vdW-DF-cx run on MnTl2Cl6 in Fm-3m finished: calculated band gap = 1.10 eV
r²SCAN run on RhZnScO4 in Imma, Pb at the Rh position (Pb_Rh), 1 of 4 replaced finished: substitution energy = 1.15 eV